DFT results

Within TM, hexagonal FeCoCd (#194) (remark: doubtful: it includes the strain energy of another functional's geometry) is found to have a ΔEf of 0.44 eV per atom.
Within r2SCAN meta-GGA, monoclinic niobium dioxide (NbO2) (#12) is found to have a ΔEf of -2.75 eV per atom. In experiments on NbO2 (I41/a), the formation enthalpy is -796.2 kJ/mol (298 K).
monoclinic SrZn5Se6 (#12) was studied in r2SCAN meta-GGA, where its conduction-band effective mass equals 0.52 m_e.
Within r2SCAN meta-GGA, monoclinic Ta2As2P (#8) is found to have an atomic volume of 18.3 A^3/atom.
Within r²SCAN+rVV10, trigonal Cr2MoSe4Te2 (#156) (at 3 GPa) (remark: not the ground state; doubtful) is found to have a cell parameter a of 3.279 Å, a lattice parameter c of 19.68 Å, a volumetric mass density of 6.987 g/cm3, an average distance from each atom to its closest neighbor of 2.512 Å, a shortest Se–neighbor distance in the first coordination shell of 2.428 Å and a distance from selenium to the furthest atom in its first coordination sphere of 2.429 Å.
Hf5Zr3N8 (P2/m) was studied in DFT-LDA, where its D(E) averaged from about 0.4 eV below to about 0.4 eV above EF equals 0.293 states/eV per atom.
Within HSE06 hybrid DFT, orthorhombic magnesium orthostannate (Mg2SnO4) (#36) is found to have a cell parameter a of 3.000 Å, a lattice parameter b of 9.905 Å, a lattice parameter c of 10.04 Å, a volumetric mass density of 5.151 g/cm3 and an average distance from each atom to its closest neighbor of 2.050 Å. When Mg2SnO4 (spinel, Fd-3m) is measured, the density is 4.864 g/cm³ (X-ray density).
Within HSE06 hybrid DFT, tetragonal Tl2GaAl2N5 (#119) (on the lattice of In2GaAl2N5) is found to have a calculated direct band gap of 0.874 eV.
wurtzite CdS (P63mc) (-2% biaxial strain in the (10-10) plane) was studied in DFT (PBEsol) (remark: doubtful), where its low-frequency dielectric constant equals 9.4. In the lab, unstrained CdS (P63mc) shows a static permittivity of 9.02 (300 K, for shear acoustic mode).
orthorhombic C10H6As4O4 (#69) (-2.4% biaxial strain in the (001) plane) was studied in rev-vdW-DF2, where its calculated energy band gap equals 0.00 eV.
rhombohedral GaCoF6 (#148) (at 2.5 GPa) was studied in r2SCAN meta-GGA, where its atomic volume equals 11.0 A^3/atom.
tetragonal Zr2FeCo (#123) was studied in PBEsol+DMFT, where its largest lasting magnetic moment of any d shell in the paramagnetic regime equals 0.464 μ_B, its max. instantaneous d moment equals 1.740 μ_B and its mass enhancement m*/m equals 1.634.
Within MACE-MPA-0 (machine-learned potential), cubic BaSrCrSnO6 (#216) (-1.5% biaxial strain in the (001) plane) is found to have an atomic volume of 13.1 A^3/atom.
monoclinic In3Al2PSb4 (#5) (-3% biaxial strain in the (001) plane) was studied in r2SCAN meta-GGA, where its atomic volume equals 29.5 A^3/atom.
Within PET-MAD-S 1.6 (machine-learned potential), trigonal HfZr3Ti3Mg (#156) is found to have a bulk modulus K of 81 GPa.
Within PET-OMat-S (machine-learned potential), MnN (I4/mmm) is found to have an arithmetic mean of the Voigt and Reuss shear moduli of 158.1 GPa, a VRH Young's modulus of 342.7 GPa, a ν (Hill average) of 0.084, a polycrystalline longitudinal elastic wave velocity vl of 7.139 km/s, a transverse acoustic velocity vT in polycrystalline form of 4.811 km/s and a Debye temperature ΘD from the average sound velocity of 769.7 K.